Relaxed structures from a DFT study of these cases:
- a Si dangling bond (backed by three Si, a centre of the Pb family) with N in place of the Si near the interface of Si2N2O on Si(001)
- a Si dangling bond (backed by three Si, a centre of the Pb family) near the interface of Si2N2O on Si(001)

They can include metastable forms and reference structures, such as a clean host or a free molecule. Learned potentials proposed many of the starting structures, and made any amorphous part.

A periodic cell (H7N51O25Si160, charge +2), relaxed in r2SCAN:
243
Lattice="11.5491 0 0 0 11.5491 0 -0.0578 0.2343 28.0609" pbc="T T T"
O 7.383 7.475 0.103
N 11.335 0.217 0.171
N 3.518 3.32 0.372
Si 9.503 3.896 0.719
Si 6.556 11.466 0.669
Si 1.388 0.321 0.903
Si 5.12 3.688 0.924
Si 5.925 7.624 0.879
Si 1.369 7.757 0.914
Si 9.707 0.084 0.981
Si 10.476 7.8 1.001
Si 2.09 4.009 1.152
Si 5.816 1.796 2.111
Si 9.614 5.861 2.085
Si 5.969 9.639 2.11
Si 1.893 9.798 2.053
Si 5.59 5.703 2.192
Si 9.516 2.05 2.254
Si 9.75 9.667 2.262
Si 1.668 2.077 2.422
Si 1.915 5.971 2.374
Si 3.893 9.754 3.384
Si 3.802 1.91 3.491
Si 7.634 5.808 3.464
Si 7.614 1.982 3.603
Si 11.46 5.774 3.604
Si 7.779 9.62 3.589
Si 0.082 9.748 3.626
Si 11.347 2.041 3.745
Si 3.822 5.925 3.693
Si 3.805 0.043 4.896
Si 3.808 3.88 4.877
Si 7.638 3.931 4.917
Si 7.653 7.705 4.93
Si 11.504 7.767 4.925
Si 3.843 7.896 4.922
Si 7.669 11.581 4.934
Si 11.483 0.076 5.021
Si 11.444 3.947 5.055
Si 1.895 0.078 6.302
Si 5.718 0.062 6.281
Si 1.895 3.899 6.274
Si 5.702 3.933 6.276
Si 9.51 3.935 6.348
Si 1.893 7.79 6.275
Si 5.731 7.809 6.321
Si 9.573 7.754 6.31
Si 9.55 11.6 6.35
Si 5.697 2.006 7.646
Si 1.885 5.835 7.615
Si 1.865 2.005 7.658
Si 9.536 2 7.682
Si 5.68 5.848 7.658
Si 9.542 5.844 7.698
Si 1.844 9.705 7.663
Si 5.701 9.732 7.699
Si 9.533 9.681 7.698
Si 3.763 2.023 9.029
Si 7.607 2.01 9.027
Si 11.48 2.01 9.015
Si 3.754 5.83 9.029
Si 7.601 5.842 9.035
Si 11.509 5.809 8.994
Si 11.481 9.698 9.037
Si 3.75 9.725 9.055
Si 7.611 9.731 9.067
Si 11.493 7.729 10.337
Si 3.687 0.136 10.422
Si 7.602 0.129 10.427
Si 11.465 0.103 10.381
Si 3.712 3.922 10.434
Si 7.602 3.913 10.416
Si 11.481 3.913 10.412
Si 3.721 7.76 10.364
Si 7.588 7.775 10.365
Si 5.631 0.13 11.737
Si 5.649 7.75 11.692
Si 9.555 7.743 11.65
Si 9.564 0.12 11.752
Si 1.765 0.174 11.844
Si 5.655 3.9 11.768
Si 9.546 3.904 11.773
Si 1.82 7.757 11.759
Si 1.8 3.917 11.868
Si 5.583 9.703 12.965
Si 9.568 9.665 12.97
Si 5.627 5.836 13.077
Si 9.522 5.871 13.063
Si 1.755 9.714 13.059
Si 5.55 2.024 13.196
Si 9.61 2.007 13.198
Si 1.799 5.872 13.199
Si 1.719 2.066 13.373
Si 7.574 9.609 14.148
Si 7.605 1.869 14.393
Si 7.595 5.819 14.416
Si 3.688 9.722 14.35
Si 11.395 9.771 14.444
Si 3.778 5.814 14.53
Si 11.358 5.986 14.51
Si 3.689 2.009 14.723
Si 11.337 2.172 14.882
Si 7.431 3.822 15.585
Si 7.372 7.814 15.633
Si 7.58 11.396 15.587
Si 3.66 7.825 15.716
Si 11.31 7.913 15.893
Si 3.734 11.47 15.913
Si 11.408 11.551 15.981
Si 3.76 4.015 16.09
Si 11.305 4.412 16.236
Si 5.779 10.748 16.908
Si 9.181 8.314 16.98
Si 1.792 7.881 17.132
Si 5.514 8.247 17.061
Si 9.351 11.282 17.127
Si 5.843 3.675 17.259
Si 1.806 11.131 17.299
Si 1.807 4.666 17.375
N 10.258 5.058 17.468
O 9.292 1.172 17.947
N 1.905 9.461 18.003
N 9.053 9.745 18.032
N 1.795 6.326 18.084
N 6.113 2.234 18.283
H 7.877 6.715 18.304
O 5.434 7.29 18.431
O 1.567 3.524 18.541
Si 10.161 6.282 18.507
N 8.69 7.303 18.512
N 1.975 0.676 18.636
N 6.387 4.746 18.585
Si 6.185 0.528 18.743
Si 5.567 5.998 19.446
Si 8.909 1.524 19.472
Si 1.797 2.218 19.457
Si 6.733 3.316 19.494
Si 8.386 8.942 19.455
N 4.913 11.205 19.628
Si 3.369 0.342 19.737
Si 1.276 6.551 19.739
N 11.145 7.014 19.654
Si 1.695 9.464 19.713
N 7.568 0.502 19.843
O 6.878 9.349 19.89
N 3.452 2.052 19.978
N 8.332 3.079 19.951
N 4.196 5.153 20.039
O 0.097 9.626 20.028
O 10.2 1.199 20.396
N 2.174 7.934 20.376
N 2.554 10.633 20.618
Si 4.205 3.401 20.693
Si 10.905 8.372 20.738
O 5.809 3.155 20.837
N 1.431 5.306 20.827
O 6.432 6.519 20.772
Si 5.576 9.993 20.758
N 9.252 8.671 20.897
N 0.886 2.485 20.966
Si 3.091 5.46 21.301
N 4.803 8.563 21.426
Si 7.574 0.324 21.564
Si 10.91 2.065 21.587
Si 8.501 3.269 21.695
O 10.113 3.495 21.79
Si 1.423 3.884 21.83
Si 3.155 8.133 21.847
N 3.146 3.863 21.905
N 6.113 11.121 21.982
Si 5.999 7.422 22.094
H 7.753 4.424 22.164
O 0.018 8.162 22.189
Si 2.488 10.784 22.298
N 8.814 10.946 22.268
N 8.117 1.746 22.455
Si 8.741 9.266 22.47
N 3.108 6.587 22.553
O 3.692 0.203 22.659
N 7.23 8.47 22.736
O 1.139 11.412 22.864
N 2.677 9.271 23.013
Si 5.201 0.327 23.208
N 10.81 1.403 23.198
Si 9.207 0.684 23.385
N 5.228 2.04 23.383
N 5.444 6.356 23.441
H 6.106 2.533 23.486
N 0.865 4.254 23.454
H 6.843 8.817 23.615
Si 11.148 8.052 23.765
Si 0.865 1.079 23.903
O 7.997 6.048 23.866
N 10.577 6.482 23.947
N 9.786 9.11 23.896
N 2.249 2.121 23.964
Si 3.835 5.969 24.023
Si 3.923 2.597 24.313
Si 11.362 5.085 24.437
N 3.546 4.309 24.465
Si 6.577 5.941 24.61
Si 1.939 3.672 24.7
Si 2.241 9.36 24.668
Si 9.253 5.924 24.835
N 0.934 8.202 24.845
N 5.43 11.338 24.801
N 8.554 11.541 24.866
N 9.916 4.333 25.018
H 1.81 10.691 24.971
H 5.241 10.388 25.096
O 6.585 4.439 25.216
Si 9.24 10.015 25.268
N 3.263 6.785 25.43
O 0.598 0.712 25.46
O 6.467 7.083 25.773
O 3.493 9.3 25.764
N 0.716 5.518 25.884
Si 1.559 6.969 25.889
N 4.152 2.053 25.979
Si 5.436 0.944 26.073
N 6.881 1.925 26.128
O 8.108 9.165 26.08
Si 8.277 0.955 26.347
N 9.811 1.716 26.304
O 8.95 6.665 26.25
O 10.444 10.476 26.267
N 1.657 3.22 26.351
Si 9.785 3.411 26.447
Si 11.001 0.465 26.543
Si 6.894 3.593 26.596
Si 7.729 7.686 26.605
Si 3.585 7.946 26.676
Si 2.965 2.412 27.161
Si 0.817 4.401 27.273
N 8.388 3.859 27.357
N 2.018 7.666 27.405
O 5.463 11.622 27.455
O 5.798 4.203 27.575
N 10.804 3.963 27.702
O 4.752 8.026 27.748
H 10.017 8.191 27.651
O 2.425 0.996 27.807
N 8.156 0.265 27.988

A periodic cell (H7N51O25Si160), relaxed in r2SCAN:
243
Lattice="11.5491 0 0 0 11.5491 0 -0.0578 0.2343 28.0609" pbc="T T T"
O 7.348 7.481 0.092
N 11.327 0.199 0.161
N 3.505 3.325 0.355
Si 9.493 3.885 0.716
Si 6.54 11.467 0.664
Si 1.381 0.321 0.892
Si 5.106 3.688 0.92
Si 5.882 7.629 0.852
Si 1.358 7.762 0.895
Si 9.7 0.08 0.977
Si 10.47 7.802 0.994
Si 2.077 4.013 1.136
Si 1.896 9.801 2.041
Si 5.815 1.801 2.106
Si 9.621 5.86 2.078
Si 5.957 9.639 2.099
Si 5.582 5.711 2.18
Si 9.523 2.047 2.253
Si 9.754 9.669 2.262
Si 1.667 2.081 2.41
Si 1.919 5.979 2.358
Si 7.64 5.823 3.449
Si 3.894 9.763 3.385
Si 3.804 1.923 3.487
Si 7.62 1.992 3.598
Si 11.473 5.787 3.603
Si 7.779 9.624 3.578
Si 0.092 9.755 3.624
Si 11.359 2.05 3.747
Si 3.823 5.939 3.688
Si 3.824 0.057 4.893
Si 3.829 3.894 4.872
Si 7.664 3.948 4.902
Si 7.676 7.715 4.928
Si 11.534 7.779 4.934
Si 3.863 7.906 4.925
Si 7.689 11.589 4.925
Si 11.511 0.086 5.023
Si 11.473 3.96 5.054
Si 1.925 0.095 6.311
Si 5.746 0.08 6.275
Si 9.574 0.066 6.346
Si 1.926 3.919 6.281
Si 5.735 3.958 6.259
Si 9.537 3.958 6.343
Si 1.927 7.812 6.297
Si 5.759 7.825 6.322
Si 9.601 7.772 6.313
Si 5.753 2.035 7.626
Si 1.939 5.85 7.633
Si 1.92 2.025 7.668
Si 9.576 2.02 7.676
Si 5.726 5.862 7.657
Si 9.583 5.862 7.702
Si 1.904 9.734 7.688
Si 9.573 9.704 7.705
Si 5.744 9.752 7.697
Si 7.653 2.041 9.028
Si 11.525 2.038 9.01
Si 3.841 2.061 9.02
Si 0.006 5.833 8.999
Si 3.819 5.848 9.048
Si 7.645 5.863 9.043
Si 11.529 9.735 9.044
Si 3.821 9.763 9.086
Si 7.649 9.761 9.074
Si 0.005 7.761 10.334
Si 11.526 0.144 10.392
Si 3.83 0.202 10.438
Si 7.655 0.163 10.432
Si -0.013 3.934 10.419
Si 7.66 3.935 10.433
Si 3.814 7.781 10.382
Si 7.636 7.801 10.369
Si 3.812 3.934 10.459
Si 9.61 7.787 11.634
Si 1.893 7.783 11.742
Si 5.728 7.768 11.742
Si 1.884 0.245 11.786
Si 5.748 0.213 11.833
Si 9.606 0.169 11.755
Si 5.742 3.918 11.826
Si 9.607 3.939 11.788
Si 1.877 3.931 11.852
Si 5.696 9.737 13
Si 9.624 9.711 12.952
Si 1.904 9.792 12.964
Si 5.752 5.848 13.147
Si 9.572 5.927 13.051
Si 9.643 2.04 13.225
Si 1.89 5.882 13.175
Si 1.826 2.085 13.368
Si 5.771 2.102 13.36
Si 7.669 9.656 14.213
Si 3.771 9.738 14.348
Si 0.001 9.884 14.279
Si 11.438 6.004 14.448
Si 3.849 5.826 14.524
Si 7.705 5.866 14.483
Si 3.787 2.031 14.735
Si 7.818 2.115 14.693
Si 11.403 2.161 14.839
Si -0.004 8.041 15.643
Si 7.671 11.465 15.63
Si 3.782 7.834 15.719
Si 7.59 7.844 15.704
Si 3.788 11.477 15.92
Si 11.421 11.528 15.956
Si 3.808 4.032 16.088
Si 8.126 4.204 16.118
Si 11.157 4.375 16.119
Si 9.572 8.249 16.847
Si 5.841 10.729 16.89
N 9.648 4.855 17.083
Si 1.861 7.875 17.072
Si 5.649 8.206 17.065
Si 6.016 3.738 17.236
Si 9.375 11.118 17.19
Si 1.693 4.647 17.329
Si 1.815 11.113 17.256
O 9.353 1.031 18.009
N 1.712 6.307 18.01
N 1.898 9.45 17.97
N 9.112 9.554 18.047
N 6.145 2.225 18.246
Si 9.726 6.444 18.211
O 5.328 7.268 18.422
O 1.472 3.498 18.501
N 1.925 0.66 18.602
Si 6.163 0.518 18.718
N 6.353 4.714 18.672
N 8.272 7.029 18.971
Si 1.736 2.197 19.421
Si 5.521 5.991 19.435
Si 8.288 8.741 19.421
Si 8.88 1.458 19.486
Si 6.685 3.27 19.518
N 10.966 6.884 19.518
Si 1.101 6.505 19.647
N 4.865 11.209 19.605
Si 3.313 0.323 19.699
Si 1.621 9.416 19.669
H 7.997 6.538 19.819
N 7.517 0.476 19.852
N 3.389 2.039 19.946
O 6.819 9.336 19.88
N 8.297 3.024 19.96
N 4.131 5.129 19.996
O 0.027 9.519 19.981
N 2.09 7.872 20.314
O 10.145 1.148 20.452
Si 10.795 8.237 20.643
N 2.482 10.606 20.575
Si 4.14 3.396 20.653
Si 5.529 9.982 20.72
O 5.734 3.096 20.841
N 1.346 5.285 20.772
O 6.298 6.487 20.832
N 0.829 2.462 20.945
N 9.184 8.648 20.904
Si 3.005 5.454 21.23
N 4.722 8.573 21.418
Si 7.521 0.3 21.565
Si 10.871 2.038 21.601
Si 8.466 3.238 21.689
O 10.075 3.469 21.811
Si 1.354 3.88 21.784
Si 3.065 8.101 21.781
N 3.072 3.859 21.864
N 6.056 11.1 21.968
H 7.715 4.402 22.14
Si 5.908 7.443 22.112
O 11.485 8.045 22.113
Si 2.419 10.752 22.25
N 8.753 10.93 22.285
Si 8.694 9.243 22.44
N 8.063 1.729 22.47
N 3.054 6.56 22.507
N 7.161 8.474 22.744
O 3.631 11.69 22.666
O 1.087 11.405 22.836
N 2.567 9.231 22.954
Si 5.144 0.29 23.191
N 10.768 1.386 23.219
Si 9.159 0.665 23.384
N 5.179 2.002 23.369
H 6.059 2.499 23.397
N 0.818 4.233 23.438
N 5.378 6.37 23.464
H 6.766 8.875 23.596
Si 11.096 8.003 23.693
Si 0.829 1.056 23.894
O 7.941 6.035 23.868
N 10.517 6.442 23.936
N 9.756 9.083 23.867
N 2.218 2.092 23.955
Si 3.772 5.951 23.984
Si 3.891 2.58 24.293
N 3.507 4.288 24.431
Si 11.311 5.055 24.427
Si 6.519 5.94 24.613
Si 2.175 9.319 24.611
Si 1.905 3.646 24.664
Si 9.2 5.893 24.829
N 0.876 8.158 24.796
N 5.391 11.321 24.795
H 1.738 10.641 24.94
N 8.528 11.515 24.874
N 9.866 4.302 25.016
H 5.183 10.379 25.1
O 6.546 4.434 25.22
Si 9.229 9.986 25.243
N 3.201 6.748 25.41
O 0.588 0.696 25.46
O 3.449 9.265 25.694
O 6.428 7.077 25.783
N 0.65 5.509 25.881
Si 1.5 6.953 25.864
N 4.136 2.053 25.966
Si 5.417 0.938 26.055
N 6.867 1.913 26.12
O 8.104 9.142 26.074
O 10.434 10.451 26.248
Si 8.259 0.932 26.343
N 9.794 1.691 26.307
N 1.641 3.223 26.331
O 8.909 6.631 26.252
Si 9.761 3.384 26.447
Si 10.984 0.439 26.533
Si 6.876 3.581 26.589
Si 7.703 7.672 26.597
Si 3.54 7.929 26.633
Si 2.951 2.418 27.143
Si 0.792 4.394 27.255
N 8.368 3.836 27.363
N 1.972 7.672 27.372
O 5.449 11.625 27.447
O 5.788 4.199 27.574
H 10.001 8.187 27.646
N 10.788 3.934 27.697
O 4.701 8.025 27.721
O 2.412 1.002 27.794
N 8.142 0.256 27.991

A periodic cell (H7N51O25Si160, charge +1, net moment 1 μB), relaxed in r2SCAN:
243
Lattice="11.5491 0 0 0 11.5491 0 -0.0578 0.2343 28.0609" pbc="T T T"
O 7.382 7.474 0.102
N 11.333 0.217 0.168
N 3.517 3.321 0.368
Si 9.502 3.894 0.719
Si 6.553 11.466 0.67
Si 1.387 0.32 0.902
Si 5.119 3.687 0.924
Si 5.923 7.623 0.88
Si 1.368 7.756 0.916
Si 9.704 0.083 0.981
Si 10.474 7.797 1.001
Si 2.088 4.007 1.153
Si 5.813 1.794 2.11
Si 9.608 5.857 2.081
Si 5.965 9.638 2.11
Si 1.889 9.797 2.052
Si 5.586 5.7 2.192
Si 9.512 2.047 2.252
Si 9.745 9.665 2.26
Si 1.663 2.075 2.421
Si 1.911 5.967 2.375
Si 3.887 9.75 3.387
Si 3.797 1.908 3.492
Si 7.629 5.804 3.465
Si 7.61 1.979 3.605
Si 11.453 5.768 3.602
Si 7.774 9.616 3.591
Si 0.076 9.743 3.626
Si 11.342 2.037 3.744
Si 3.817 5.921 3.695
Si 3.803 3.875 4.878
Si 7.632 3.926 4.919
Si 7.647 7.7 4.932
Si 11.496 7.759 4.92
Si 3.836 7.889 4.924
Si 3.797 11.588 4.896
Si 7.663 11.577 4.936
Si 11.475 0.073 5.019
Si 11.437 3.942 5.054
Si 1.884 0.072 6.302
Si 5.711 0.057 6.283
Si 1.886 3.894 6.274
Si 5.696 3.928 6.279
Si 9.568 7.747 6.311
Si 1.881 7.78 6.272
Si 5.725 7.803 6.324
Si 9.504 3.931 6.352
Si 9.544 11.595 6.352
Si 5.69 2 7.65
Si 1.879 5.827 7.617
Si 1.858 1.999 7.658
Si 9.529 1.994 7.686
Si 5.673 5.841 7.662
Si 9.535 5.839 7.703
Si 1.831 9.694 7.654
Si 5.692 9.725 7.7
Si 9.526 9.674 7.7
Si 3.753 2.017 9.031
Si 7.6 2.006 9.034
Si 11.473 2.005 9.019
Si 3.745 5.823 9.033
Si 7.594 5.836 9.041
Si 11.503 5.802 8.999
Si 3.729 9.712 9.044
Si 11.475 9.692 9.04
Si 7.603 9.726 9.07
Si 11.488 7.723 10.343
Si 3.677 0.115 10.407
Si 7.591 0.12 10.43
Si 11.457 0.097 10.387
Si 3.713 3.915 10.439
Si 7.593 3.907 10.426
Si 11.471 3.906 10.421
Si 3.718 7.755 10.365
Si 7.58 7.769 10.371
Si 5.607 0.122 11.726
Si 5.638 7.739 11.698
Si 9.548 7.734 11.654
Si 9.554 0.12 11.758
Si 1.762 0.17 11.844
Si 5.645 3.893 11.778
Si 9.538 3.899 11.786
Si 1.817 7.748 11.763
Si 1.796 3.91 11.868
Si 5.586 9.698 12.963
Si 9.563 9.66 12.97
Si 5.646 5.833 13.093
Si 9.505 5.871 13.077
Si 1.755 9.708 13.06
Si 5.559 1.993 13.184
Si 9.583 2 13.215
Si 1.801 5.862 13.207
Si 1.721 2.062 13.378
Si 7.572 9.611 14.155
Si 3.691 9.722 14.349
Si 7.566 1.902 14.398
Si 7.582 5.783 14.431
Si 11.394 9.767 14.443
Si 3.784 5.806 14.529
Si 11.353 5.976 14.509
Si 3.698 2.016 14.719
Si 11.333 2.178 14.881
Si 7.385 7.799 15.623
Si 7.589 11.414 15.575
Si 7.617 3.814 15.696
Si 3.669 7.823 15.711
Si 11.315 7.906 15.894
Si 3.742 11.475 15.909
Si 11.411 11.553 15.976
Si 3.787 4.017 16.106
Si 11.318 4.409 16.242
Si 5.792 10.751 16.898
Si 9.182 8.317 16.975
Si 1.804 7.881 17.127
Si 5.528 8.248 17.052
Si 9.351 11.286 17.119
Si 5.894 3.689 17.226
Si 1.813 11.134 17.29
Si 1.821 4.664 17.364
N 10.299 5.059 17.494
O 9.306 1.171 17.952
N 1.91 9.464 18.002
N 9.059 9.748 18.032
N 1.812 6.331 18.085
N 6.124 2.24 18.281
H 7.89 6.712 18.31
O 5.439 7.298 18.433
O 1.575 3.532 18.547
Si 10.179 6.3 18.501
N 8.698 7.307 18.514
N 1.981 0.68 18.634
N 6.398 4.754 18.591
Si 6.192 0.537 18.731
Si 5.576 6.002 19.441
Si 8.393 8.946 19.45
Si 8.912 1.527 19.47
Si 1.802 2.222 19.453
Si 6.734 3.323 19.489
N 4.92 11.213 19.624
Si 3.376 0.348 19.731
Si 1.285 6.558 19.731
N 11.158 7.031 19.655
Si 1.703 9.472 19.71
N 7.573 0.502 19.842
O 6.885 9.351 19.896
N 3.455 2.055 19.982
N 8.333 3.079 19.955
N 4.202 5.161 20.041
O 0.108 9.642 20.039
O 10.199 1.204 20.404
N 2.181 7.942 20.377
N 2.565 10.639 20.618
Si 4.21 3.409 20.687
Si 10.913 8.382 20.736
O 5.811 3.159 20.837
N 1.434 5.317 20.826
O 6.434 6.526 20.775
Si 5.58 10.001 20.751
N 9.259 8.679 20.896
N 0.888 2.492 20.966
Si 3.095 5.466 21.298
N 4.808 8.572 21.428
Si 7.576 0.328 21.56
Si 10.912 2.073 21.587
Si 8.501 3.272 21.693
O 10.113 3.5 21.797
Si 1.426 3.893 21.823
Si 3.158 8.139 21.844
N 3.149 3.869 21.903
N 6.116 11.124 21.981
Si 6.002 7.429 22.092
H 7.755 4.426 22.167
O 0.022 8.168 22.191
Si 2.491 10.788 22.295
N 8.815 10.95 22.27
N 8.117 1.749 22.458
Si 8.745 9.27 22.465
N 3.112 6.593 22.552
O 3.692 0.205 22.671
N 7.234 8.474 22.737
O 1.142 11.415 22.863
N 2.678 9.275 23.013
Si 5.205 0.328 23.207
N 10.812 1.407 23.2
Si 9.208 0.688 23.384
N 5.232 2.041 23.386
N 5.446 6.362 23.442
H 6.11 2.535 23.48
N 0.869 4.261 23.453
H 6.846 8.829 23.612
Si 11.15 8.056 23.764
Si 0.865 1.083 23.902
O 7.999 6.049 23.865
N 10.579 6.485 23.946
N 9.788 9.113 23.895
N 2.25 2.123 23.963
Si 3.837 5.973 24.02
Si 3.925 2.599 24.311
Si 11.365 5.089 24.438
N 3.549 4.311 24.464
Si 6.578 5.944 24.608
Si 1.942 3.674 24.695
Si 2.242 9.363 24.666
Si 9.255 5.926 24.833
N 0.935 8.205 24.845
N 5.434 11.339 24.801
N 8.554 11.543 24.866
N 9.918 4.336 25.017
H 1.808 10.692 24.972
H 5.246 10.39 25.096
O 6.586 4.441 25.215
Si 9.241 10.017 25.265
N 3.262 6.785 25.43
O 0.599 0.715 25.459
O 6.469 7.084 25.773
O 3.494 9.301 25.763
N 0.711 5.524 25.888
Si 1.558 6.972 25.89
N 4.151 2.054 25.978
Si 5.436 0.946 26.072
N 6.881 1.927 26.127
O 8.109 9.166 26.079
O 8.952 6.666 26.248
Si 8.276 0.955 26.347
N 9.81 1.718 26.302
N 1.657 3.226 26.347
O 10.446 10.477 26.264
Si 9.785 3.412 26.445
Si 11 0.467 26.542
Si 6.894 3.594 26.594
Si 7.731 7.687 26.606
Si 3.584 7.948 26.676
Si 2.964 2.415 27.159
Si 0.816 4.404 27.273
N 8.388 3.862 27.354
N 2.018 7.669 27.405
O 5.461 11.624 27.453
O 5.798 4.203 27.574
N 10.804 3.962 27.701
O 4.754 8.025 27.744
H 10.016 8.191 27.651
O 2.421 0.998 27.802
N 8.154 0.265 27.985

A periodic cell (H7N51O25Si160, charge -1, net moment 1 μB), relaxed in r2SCAN:
243
Lattice="11.5491 0 0 0 11.5491 0 -0.0578 0.2343 28.0609" pbc="T T T"
O 7.365 7.485 0.095
N 11.325 0.228 0.162
N 3.504 3.331 0.355
Si 9.494 3.908 0.712
Si 6.54 11.48 0.662
Si 1.379 0.333 0.889
Si 5.103 3.695 0.921
Si 5.902 7.629 0.862
Si 1.363 7.765 0.902
Si 9.697 0.095 0.974
Si 10.472 7.807 0.99
Si 2.076 4.019 1.134
Si 1.888 9.806 2.038
Si 5.807 1.804 2.104
Si 9.61 5.869 2.074
Si 5.956 9.644 2.095
Si 9.513 2.058 2.244
Si 5.579 5.71 2.183
Si 9.745 9.675 2.249
Si 1.662 2.086 2.409
Si 1.911 5.977 2.361
Si 3.886 9.756 3.378
Si 3.795 1.915 3.485
Si 7.631 5.814 3.451
Si 7.612 1.987 3.593
Si 11.457 5.774 3.593
Si 7.772 9.62 3.574
Si 0.078 9.748 3.615
Si 11.345 2.042 3.736
Si 3.815 5.928 3.686
Si 3.805 0.045 4.887
Si 3.811 3.882 4.869
Si 7.647 3.937 4.901
Si 7.656 7.706 4.921
Si 11.507 7.763 4.914
Si 3.843 7.894 4.917
Si 7.673 11.581 4.92
Si 11.486 0.077 5.011
Si 11.45 3.947 5.045
Si 1.896 0.073 6.296
Si 5.726 0.061 6.268
Si 1.899 3.895 6.269
Si 5.715 3.939 6.257
Si 9.517 3.937 6.341
Si 9.579 7.749 6.303
Si 1.893 7.781 6.269
Si 5.737 7.805 6.313
Si 9.554 11.597 6.341
Si 5.725 2.013 7.621
Si 1.901 5.825 7.615
Si 1.851 9.694 7.649
Si 1.884 2.001 7.654
Si 9.55 1.998 7.673
Si 5.697 5.842 7.652
Si 9.555 5.84 7.697
Si 5.713 9.727 7.686
Si 9.543 9.676 7.692
Si 3.802 2.029 9.002
Si 7.624 2.01 9.022
Si 11.495 2.004 9.009
Si 3.774 5.817 9.027
Si 7.616 5.836 9.038
Si 11.524 5.798 8.995
Si 3.758 9.712 9.033
Si 11.494 9.691 9.033
Si 7.621 9.725 9.061
Si 11.514 7.721 10.336
Si 3.745 0.132 10.37
Si 7.621 0.123 10.415
Si 11.486 0.097 10.378
Si 3.756 3.906 10.438
Si 7.624 3.904 10.426
Si 11.499 3.9 10.42
Si 3.755 7.75 10.353
Si 7.605 7.769 10.367
Si 9.575 7.733 11.648
Si 5.653 0.105 11.73
Si 9.575 0.118 11.748
Si 1.853 7.747 11.745
Si 5.668 7.725 11.7
Si 1.837 0.214 11.775
Si 5.684 3.881 11.79
Si 9.568 3.892 11.79
Si 1.834 3.901 11.859
Si 5.664 9.676 12.976
Si 9.604 9.662 12.96
Si 1.871 9.763 12.958
Si 5.694 5.822 13.108
Si 9.537 5.868 13.075
Si 5.602 1.972 13.197
Si 9.612 1.985 13.22
Si 1.835 5.852 13.191
Si 1.733 2.052 13.375
Si 7.638 9.518 14.201
Si 3.748 9.707 14.332
Si -0.018 9.87 14.294
Si 7.606 1.86 14.426
Si 3.813 5.801 14.52
Si 7.628 5.772 14.456
Si 11.393 5.99 14.493
Si 3.716 1.997 14.709
Si 11.34 2.201 14.904
Si 7.637 11.346 15.583
Si 7.643 3.789 15.714
Si 7.604 7.737 15.739
Si 3.771 7.815 15.715
Si -0.02 8.041 15.667
Si 3.773 11.45 15.904
Si 11.412 11.535 15.952
Si 3.762 4.005 16.089
Si 11.22 4.514 16.321
Si 9.569 8.246 16.894
Si 5.827 10.69 16.883
Si 5.655 8.181 17.047
Si 1.868 7.887 17.094
Si 5.871 3.656 17.204
Si 9.362 11.117 17.163
Si 1.815 11.124 17.263
Si 1.768 4.687 17.352
N 10.241 5.072 17.57
O 9.318 1.038 17.967
N 1.913 9.469 17.991
N 1.791 6.351 18.061
N 9.093 9.59 18.054
N 6.098 2.191 18.249
Si 9.912 6.526 18.341
O 5.345 7.279 18.427
O 1.577 3.532 18.53
N 1.97 0.677 18.608
N 6.318 4.692 18.582
Si 6.181 0.496 18.704
N 8.379 7.055 19.053
Si 1.781 2.219 19.428
Si 5.548 5.983 19.405
Si 8.888 1.477 19.451
Si 6.687 3.276 19.464
Si 8.336 8.761 19.453
N 11.078 7.072 19.607
N 4.894 11.2 19.597
Si 3.357 0.345 19.708
Si 1.159 6.579 19.682
Si 1.674 9.472 19.696
N 7.535 0.485 19.844
N 8.294 3.037 19.921
H 8.099 6.564 19.899
O 6.856 9.342 19.916
N 3.423 2.048 19.983
N 4.159 5.147 20.008
O 0.101 9.681 20.059
O 10.159 1.183 20.42
N 2.141 7.936 20.357
N 2.551 10.644 20.609
Si 4.169 3.421 20.661
Si 10.876 8.391 20.701
Si 5.558 9.992 20.726
O 5.768 3.133 20.823
N 1.379 5.33 20.786
O 6.321 6.481 20.814
N 0.85 2.493 20.945
N 9.248 8.744 20.934
Si 3.039 5.481 21.241
N 4.762 8.588 21.434
Si 7.531 0.334 21.555
Si 10.879 2.076 21.571
Si 8.467 3.271 21.642
O 10.076 3.501 21.778
Si 1.376 3.916 21.775
Si 3.108 8.138 21.811
N 3.097 3.884 21.874
N 6.066 11.132 21.968
H 7.727 4.44 22.095
Si 5.945 7.446 22.091
O 0.001 8.184 22.178
Si 2.454 10.786 22.279
N 8.75 10.973 22.309
N 8.07 1.771 22.453
N 3.078 6.589 22.523
Si 8.711 9.286 22.458
N 7.197 8.473 22.745
O 3.644 11.737 22.726
O 1.103 11.418 22.851
N 2.628 9.269 22.995
Si 5.172 0.322 23.199
N 10.776 1.424 23.197
Si 9.162 0.717 23.378
N 5.201 2.035 23.38
H 6.071 2.548 23.39
N 0.833 4.269 23.434
N 5.405 6.382 23.457
H 6.803 8.829 23.616
Si 11.12 8.074 23.732
Si 0.829 1.088 23.881
O 7.965 6.052 23.865
N 10.549 6.499 23.937
N 9.756 9.126 23.903
N 2.22 2.123 23.956
Si 3.796 5.976 23.987
Si 3.895 2.604 24.287
N 3.519 4.314 24.444
Si 11.336 5.101 24.418
Si 6.543 5.963 24.606
Si 2.212 9.366 24.642
Si 1.912 3.676 24.661
Si 9.229 5.943 24.821
N 0.898 8.219 24.84
N 5.433 11.35 24.801
N 8.538 11.569 24.881
N 9.89 4.351 25.013
H 1.792 10.697 24.964
H 5.232 10.404 25.101
O 6.556 4.463 25.223
Si 9.22 10.035 25.26
O 0.572 0.724 25.447
N 3.225 6.782 25.412
O 3.472 9.3 25.743
O 6.448 7.104 25.774
N 0.674 5.542 25.879
Si 1.524 6.986 25.87
N 4.133 2.067 25.962
Si 5.423 0.964 26.058
N 6.867 1.948 26.136
O 8.09 9.191 26.093
O 8.931 6.686 26.24
Si 8.262 0.974 26.349
N 9.795 1.738 26.319
N 1.64 3.244 26.329
O 10.42 10.491 26.273
Si 9.769 3.432 26.44
Si 10.982 0.479 26.534
Si 6.879 3.615 26.593
Si 7.713 7.707 26.596
Si 3.561 7.945 26.649
Si 2.946 2.431 27.136
Si 0.8 4.422 27.252
N 8.374 3.883 27.355
N 1.997 7.675 27.391
O 5.447 11.647 27.449
O 5.788 4.224 27.579
H 10.013 8.193 27.64
N 10.792 3.979 27.696
O 4.725 8.023 27.732
O 2.406 1.014 27.786
N 8.141 0.279 27.989
